cubic intermetallic MgCu4Zn in F-43m; r²SCAN+SOC; N(E) within ~0.2 eV of EF 0.390 states/eV per atom